Simulation summary

## Ga<sub>3</sub>Ta<sub>5</sub> (#140)
r2SCAN meta-GGA results
absorptive part of the interband relative permittivity at 3 eV: 18
absorptive part of the interband relative permittivity at 5 eV: 9.9

## AgPd<sub>3</sub> (#44)
r2SCAN meta-GGA results
absorptive part of the interband relative permittivity at 3 eV: 10
absorptive part of the interband relative permittivity at 5 eV: 5.2

## InAu<sub>4</sub>Pd<sub>5</sub> (#123)
r2SCAN meta-GGA results
absorptive part of the interband relative permittivity at 0.5 eV: 52
absorptive part of the interband relative permittivity at 0.75 eV: 38
absorptive part of the interband relative permittivity at 1 eV: 39
absorptive part of the interband relative permittivity at 1.25 eV: 36
absorptive part of the interband relative permittivity at 1.5 eV: 27
absorptive part of the interband relative permittivity at 2 eV: 15

## SnGaAu<sub>3</sub> (#12)
r2SCAN meta-GGA results
absorptive part of the interband relative permittivity at 3 eV: 7.6
absorptive part of the interband relative permittivity at 5 eV: 4.4

## LaAg3In2 (C2/m)
r2SCAN meta-GGA results
absorptive part of the interband relative permittivity at 3 eV: 10
absorptive part of the interband relative permittivity at 5 eV: 5.2

## ScHf7 (Immm)
r2SCAN meta-GGA results
absorptive part of the interband relative permittivity at 3 eV: 16
absorptive part of the interband relative permittivity at 5 eV: 8.3

## Pd<sub>8</sub>HfMg<sub>2</sub> (#12)
r2SCAN meta-GGA results
absorptive part of the interband relative permittivity at 3 eV: 15
absorptive part of the interband relative permittivity at 5 eV: 6.2

## CaRuIn4 (Cmcm)
r2SCAN meta-GGA results
absorptive part of the interband relative permittivity at 3 eV: 12
absorptive part of the interband relative permittivity at 5 eV: 6.0

## Sc5AgIn4 (P4/mmm)
r2SCAN meta-GGA results
absorptive part of the interband relative permittivity at 0.5 eV: 51
absorptive part of the interband relative permittivity at 0.75 eV: 37
absorptive part of the interband relative permittivity at 1 eV: 32
absorptive part of the interband relative permittivity at 1.25 eV: 25
absorptive part of the interband relative permittivity at 1.5 eV: 19
absorptive part of the interband relative permittivity at 2 eV: 16

## Sn<sub>2</sub>AlMgBa (#119)
r2SCAN meta-GGA results
absorptive part of the interband relative permittivity at 0.5 eV: 29
absorptive part of the interband relative permittivity at 0.75 eV: 18
absorptive part of the interband relative permittivity at 1 eV: 16
absorptive part of the interband relative permittivity at 1.25 eV: 14
absorptive part of the interband relative permittivity at 1.5 eV: 17
absorptive part of the interband relative permittivity at 2 eV: 23

## PaGe<sub>3</sub> (#221)
r2SCAN meta-GGA results
absorptive part of the interband relative permittivity at 3 eV: 24
absorptive part of the interband relative permittivity at 5 eV: 11

## ZnAg<sub>3</sub> (#123)
r2SCAN meta-GGA results
absorptive part of the interband relative permittivity at 0.5 eV: 24
absorptive part of the interband relative permittivity at 0.75 eV: 19
absorptive part of the interband relative permittivity at 1 eV: 20
absorptive part of the interband relative permittivity at 1.25 eV: 10
absorptive part of the interband relative permittivity at 1.5 eV: 7.5
absorptive part of the interband relative permittivity at 2 eV: 2.0